Calculated properties

When trigonal lanthanum yttrium oxide (LaYO3) (space group P-3m1, No. 164) (under biaxial strain of +3% in the (0001) plane, other dimensions fixed) is calculated with PBEsol, the CBM effective mass is 1.02 m0.

We ran r²SCAN on galena (PbS) (uniaxially strained by +1.6% along [001]) and found that its CBM effective mass is 0.17 m0. As measured, unstrained PbS (halite, Fm-3m) has an electron mass of 0.16 m_e.

When YInO3 (space group R32) is calculated with r2SCAN+rVV10, the CBM effective mass is 0.34 m0.

When tetragonal ordered Hf0.25Zr0.5Ti0.25O2 (space group P-42m, No. 111) (under biaxial strain of +1.5% in the (001) plane, other dimensions fixed) is calculated with PBE (remark: doubtful), the CBM effective mass is 2.06 m0.